First-principles data

Na3S2O (space group P3) / PBE / electron effective mass: 0.32 m_e
AuCu2Al (space group Pmmm) / AM05 (remark: doubtful: it includes the strain energy of another functional's geometry) / formation energy: -0.19 eV/atom
Bi2Sb2Se3Te3 (space group Cm), neutral O at an interstitial site (O_i), 30 atoms per supercell, pure elements as reference / PBE+D3(BJ) / formation energy: -0.65 eV
HfZrN2 (space group C2/m) / PW91 (remark: doubtful: it includes the strain energy of another functional's geometry) / formation energy: -1.99 eV/atom
(311) copper surface, 14.0 Å thick layer / PBEsol / mean distance to the nearest neighbour: 2.479 Å / distance between the film's outermost nuclei: 12.67 Å / shortest distance between two atoms: 2.439 Å
Al5P3As2 (space group R3m) / PBEsol / bulk modulus: 81 GPa
BiSbSe3 (space group R3m) / PBE+D3(BJ) / lattice constant a: 4.082 Å / lattice constant c: 28.21 Å / density: 6.949 g/cm³ / mean distance to the nearest neighbour: 2.862 Å / mean spacing of the layers: 9.402 Å
Ba3CdF8 (space group Pm) / PBE / calculated widest gap near the Fermi level: 4.785 eV / calculated gap between filled and empty levels: 4.785 eV